First-principles data

Within TASK on r2SCAN geometries, GaN (hexagonal, P63mc) with 6.25% Hf occupancy on the Ga site (2.7×10²¹ cm⁻³) (periodic charge-neutral doping, pristine r2SCAN lattice constants, SOC not included) (remark: not checked against measurements) is found to have a first moment of the second-lowest Hf d-derived conduction-band level, measured from the VBM of 5.60 eV, a lower edge of the second-lowest Hf d resonance in the conduction band relative to the valence band maximum of 4.88 eV, an upper band edge of the 2nd-lowest Hf d level in the CB above the VB edge of 6.90 eV, an occupancy of the second-lowest-energy Hf d-like state in the CB of 0.0 % and a share on Hf of the second-lowest Hf d level in the conduction band of 46 %.